## Y2IrSi2, slab model of the (100) surface, slab thickness of about 13 Å, surface indexed in the ordered cell
PBEsol results
work function φ: 3.41 eV

## AgCu4 in I4/mmm, No. 139, (110) face, 5.6 Å thick film
PBEsol results
surface energy σ: 1.55 J/m2

## SrTcO3 in C2/m, No. 12, (110) face, 10.4 Å thick film
MACE-MPA-0 (machine-learned potential) results
surface energy σ: 0.75 J/m2

## MgHfPt2Sb2 in I-42d, No. 122
PET-MAD-S 1.6 (machine-learned potential) results
G_VRH: 39.20 GPa
modulus of elasticity (Hill average): 105.1 GPa
single-crystal elastic constant C11: 151.2 GPa
single-crystal elastic constant C12: 94.57 GPa
single-crystal elastic constant C13: 88.54 GPa
single-crystal elastic constant C33: 147.1 GPa